| crystal | symmetry | system | functional | surface energy per unit area [J/m²] |
|---|---|---|---|---|
| (110) Nb₅P₄ surface | I4/m | - | DFT (r2SCAN) | 1.00 |
| (11̄1) Ba₇TiW₈O₃₂ surface | P1 | - | DFT (r2SCAN) | 0.50 |
| Ca3Rh4Sn4 | I-43m | (411) surface | DFT (r2SCAN) | 1.14 |
| Mg8Hg3SnS12 | P1 | (-132) surface | DFT (r2SCAN) | 0.46 |